Computed values

1. Fe3Co3PdNi9 intermetallic [Pm], gold substituting for cobalt (next to 1 Co, 2 Fe, 7 Ni and 2 Pd), site fraction 1/6: r2SCAN lattice constant a 7.102 Å, lattice constant b 3.577 Å, lattice constant c 7.146 Å, mean distance from the doped site to its 12 nearest neighbours 2.617 Å, change in volume per atom 1.999 %
2. AlB2-type MnB2 [P6/mmm], tin substituting for manganese, site fraction 1/8: r2SCAN lattice constant a 3.032 Å, lattice constant c 3.266 Å, mean distance from the doped site to its 12 nearest neighbours 2.467 Å, change in volume per atom 9.648 %
3. TaSrNO2 [Pm]: r2SCAN lattice constant a 5.777 Å, lattice constant b 3.986 Å, lattice constant c 9.089 Å
4. Co2PdNi [P-6m2]: r2SCAN lattice constant a 2.572 Å, lattice constant c 8.311 Å
5. RuIr3 intermetallic [P4/mmm]: r2SCAN lattice constant a 2.707 Å, lattice constant c 7.658 Å
6. ordered In0.2Ga0.8P [I-4], tin substituting for gallium, site fraction 1/12: r2SCAN lattice constant a 8.820 Å, lattice constant c 5.588 Å, mean distance from the doped site to its 4 nearest neighbours 2.556 Å, change in volume per atom 2.295 %
7. magnesium yttrium rhodium phosphide (MgY2Rh4P3) [C222], lutetium substituting for yttrium, site fraction 1/6: r2SCAN lattice constant a 5.528 Å, lattice constant b 5.530 Å, lattice constant c 10.67 Å, mean distance from the doped site to its 16 nearest neighbours 3.140 Å, change in volume per atom -0.359 %
8. AuSbTe [C2/c], phosphorus substituting for tellurium, site fraction 1/12: r2SCAN lattice constant a 11.99 Å, lattice constant b 4.735 Å, lattice constant c 12.51 Å, mean distance from the doped site to its 6 nearest neighbours 3.081 Å, change in volume per atom -1.581 %